Calculated properties

Sr3Ce2HfP6 in C2/m
functional: HSE
theoretical band gap: 0.77 eV